Calculated properties

1. AgAuHgO4 [P-1]: DFT-PBEsol electron effective mass 1.24 m_0